First-principles data

Bi2Sb2SeTe5 (P2/m) by B3LYP => calculated VBM–CBM gap 0.85 eV
Zn$_6$MgS$_7$ (R3m), point defect $\mathrm{V_{Zn}}^{×}$ (site 3 of 6), periodic cell with 42 atoms by r2SCAN meta-GGA (remark: doubtful: the moment doesn't fit the electron count, so bands are partly filled on this k-mesh) => M$_{tot}$ per cell 0.894 μB, maximum local spin moment 0.146 μB
L12 Pt$_3$Cr (Pm$\bar{3}$m), point defect $\mathrm{Ga_{Pt}}$, substituted fraction x = 1/24 by PBEsol+DMFT => highest long-lived on-site d-electron moment in the paramagnetic (PM) phase 3.597 μB, instantaneous d-shell moment (maximum over sites) 3.824 μB
(110)-oriented ordered Sr$_{0.8}$Ca$_{0.2}$Te surface (I4/mmm), 13.1 Å thick layer by HSE06 hybrid DFT => calculated minimum direct band gap 2.605 eV
(11$\bar{2}$0)-oriented barium hexafluorosilicate surface (R$\bar{3}$m), 3.6 Å thick layer by DFT-LDA => electron affinity χ 1.69 eV
Al$_3$PAs$_2$ (Imm2) by DFT (PBEsol) (remark: without LO-TO splitting) => highest phonon wavenumber at q = 0 (without LO–TO splitting) 418 1/cm
ordered In$_{0.5}$Ga$_{0.5}$As$_{0.5}$Sb$_{0.5}$ (P$\bar{4}$m2), point defect $\mathrm{Ga_{In}}^{×}$, 32-atom cell, chemical potentials of the pure elements by DFT-LDA (remark: doubtful: it includes the strain energy of another functional's geometry) => defect formation energy 0.00 eV
PtFe$_2$ (Fd$\bar{3}$m), point defect $\mathrm{Ni_{Pt}}$, substituted fraction x = 1/8 by OFR2 => DOS near E$_F$ (about ±0.4 eV) 0.726 states/eV per atom, spin polarization near E$_F$ -7.73 %, M$_{tot}$ per cell 43.81 μB, maximum local spin moment 2.562 μB
Hf3Cu (P4/mmm), Zn substituting for Cu, 1 in 8 by HSE06 hybrid DFT => ΔE$_{sub}$ -0.16 eV
In$_3$Pd$_4$Hf (I4/mmm) by r2SCAN meta-GGA => lattice parameter a 4.657 Å, c 12.93 Å, density ρ 11.24 g/cm³, average distance from each atom to its closest neighbor 2.824 Å, minimum nearest-neighbour distance 2.816 Å
Ir$_4$ZrMg$_3$ (Im$\bar{3}$m), point defect $\mathrm{Ir_{Zr}}^{×}$, 32-atom cell, chemical potentials of the pure elements by mBEEF (remark: doubtful: it includes the strain energy of another functional's geometry) => defect formation energy 3.88 eV
ordered Ta$_{0.5}$Nb$_{0.5}$P (Pm) by DFT-LDA => DOS near E$_F$ (about ±0.4 eV) 0.495 states/eV per atom
CdScCsBr$_6$ (P312) by r2SCAN meta-GGA (remark: doubtful: it includes the strain energy of another functional's geometry) => E$_{form}$ -1.81 eV per atom
Pt3Pd5 (R-3m) by r2SCAN meta-GGA => lattice parameter a 5.531 Å, c 13.61 Å
PtNi$_3$Co$_4$W$_4$Ti$_4$ (Immm) by r2SCAN meta-GGA => DOS near E$_F$ (about ±0.4 eV) 0.934 states/eV per atom, E$_{mix}$ (ref. TiWCoPt and TiWCoNi, both Pmmm) 5.182 meV per atom
wolframite-type nickel molybdate (P2/c), point defect $\mathrm{F_{O}}$ (next to 1 Mo and 2 Ni), substituted fraction x = 1/16 by vdW-DF2 (remark: not the ground state) => M$_{tot}$ per cell 7 μB, maximum local spin moment 1.446 μB